compound  case  functional  remark  result
initially bare 4H-SiC(11-20), after adsorbing 7.5 O per nm²  1.07 nm² cell  r²SCAN+rVV10  a rebuilt layer, which a real surface needn't reach  mean q_Bader(Si) before modification, lifted surface Si bonded to 3 added O atoms 2.75 e; mean Bader charge after the modification, lifted surface Si bonded to 3 O of the added atoms 3.23 e; mean bond length before surface treatment for the retained back bonds to carbon of a lifted surface silicon atom binding 3 added O 1.749 Å; mean intact Si–C back-bond length after modification for a raised surface Si atom bound to 3 added O 1.860 Å
GaN (101̄0) surface, bare before adsorption, with 12.2 × 10¹⁴ Cl atoms/cm² adsorbed  periodic surface cell, 0.99 nm² in area  r²SCAN+rVV10  a rebuilt layer, which a real surface needn't reach  ⟨q_Bader⟩ before modification, surface Ga sites taking up 1 added Cl 1.61 e; average Bader charge on surface Ga atoms with 1 added Cl, after surface modification 1.68 e; initial mean bond distance to back-bonded N neighbors, intact bonds, for surface Ga that takes up 1 added Cl 1.914 Å; average length of the unbroken Ga–N back bonds after surface modification, for surface Ga atoms with 1 added Cl attached 1.975 Å